Compound & Symmetry & Case & Method & Remark & Substitution energy [eV] \\
\hline
In5Ti2 & No. 127 & Sn-on-Ti substitution, 1 in every 8 substituted & GAM & doubtful: it includes the strain energy of another functional's geometry & 1.24 \\
TaN & P-62m & Ni substituting for Ta (6-fold site), 1 in 18 & DFT-r2SCAN & - & 3.90 \\
CFe3Zn & No. 221 & Au-on-Zn substitution, 1 in every 8 substituted & DFT-HSE06 & doubtful: the cells may differ in a second way, such as a distortion that only some of them made, so their differences needn't come from the stated change & -1.66 \\
Rh5Sb4Sr2 & No. 69 & Bi-on-Sb substitution, 1 in every 12 substituted & DFT-HSE06 & doubtful: it includes the strain energy of another functional's geometry & 0.84 \\
güggenite (Cu2MgO3) & - & C-on-O substitution (4-fold site), 1 in every 24 substituted & SevenNet-l3i5 (machine-learned potential) & - & 4.84 \\
Pd2Ti & No. 139 & Hf-on-Ti substitution, 1 in every 9 substituted & N12 & - & -0.51 \\
Bi2O6Ru & No. 12 & S-on-Bi substitution (8-fold site), 1 in every 8 substituted & r2SCAN+rVV10 & - & 1.53 \\
AuGeLa2 & No. 123 & Pt-on-Au substitution, 1 in every 8 substituted & AM05 & doubtful: it includes the strain energy of another functional's geometry & -0.40 \\
In2Ni3Se2 & No. 166 & Pt-on-Ni substitution, 1 in every 12 substituted & DFT-HSE06 & - & -0.31 \\
Mg2TaPd9 & P4/mmm & In substituting for Mg, 1 in 8 & DFT-PBEsol & - & -0.08 \\
BiC2Y4Zn & No. 187 & Zr-on-Y substitution (site 2 of 2), 1 in every 16 substituted & r2SCAN+rVV10 & - & -0.62 \\
Mn2CoGa & F-43m & Cu substituting for Co, 1 in 8 & DFT-r2SCAN & - & 0.21 \\